First-principles data

formula; space group; case; functional; electron affinity χ [eV]
Na2Te2O5; C2/c; (001) face, terminated by O over Te, Na, 2 O, O, Te, Na, 2 O, Na, Te, O, 2 O, Na, Te, O and TeO, from the bulk band edges; DFT-r2SCAN; 2.11
tetragonal perovskite SrZrO3; -; (001) face, terminated by ZrO2 over SrO, from the bulk band edges; DFT-r2SCAN; 1.29
Bi2Fe2Ga2O9; Pbam; (001) face, terminated by half a plane of Bi2O2 over 2 O, from the bulk band edges; r2SCAN+U; 2.71
La3BiO6; R-3; (21-34) face, terminated by LaO2 over La, from the bulk band edges; DFT-HSE06; 0.23